Computed values

Q: What does LDA give for SiS3 [#11] (at 1.5 GPa)?
A: The volume is 16 Å³/atom.

Task: estimate the N12 result for ordered Hg0.4Zn0.6S0.4Te0.6 [#160] (+3% uniaxial strain along [1-100]).
Answer: volume 27 Å³/atom

Task: estimate the EAM (force field) result for Ti5Mo4Ni [#123].
Answer: volume 16 Å³/atom

Task: estimate the r²SCAN result for CaPb2Te2Se [Immm].
Answer: volume 32 Å³/atom